According to DFT-r2SCAN, a neutral silver vacancy (VAg) (site 3 of 4) in Ag4CuIn3 (space group No. 156) (simulation box of 32 atoms) has a mean outward NN displacement Δr around the defect of -0.038 Å.
According to DFT-r2SCAN, a neutral hafnium-on-copper antisite defect (HfCu) (site 2 of 2) in Hf2Cu3Ga (space group No. 69) (simulation box of 36 atoms) has a mean outward NN displacement Δr around the defect of 0.049 Å and a maximum change in position of a host atom of 0.573 Å.
At the HSE06+D3 level, a neutral O vacancy (site 1 of 3) in BiTeO3I (space group P21/c) (24-atom cell) shows a mean outward NN displacement Δr around the defect of -0.194 Å and a maximum change in position of a host atom of 0.472 Å.
At the DFT-r2SCAN level, a neutral hafnium vacancy (VHf) (next to 12 Al and 4 Hf) in Hf3WAl8 (space group No. 8) (simulation box of 36 atoms) shows a mean outward NN displacement Δr around the defect of 0.015 Å and a maximum change in position of a host atom of 0.069 Å.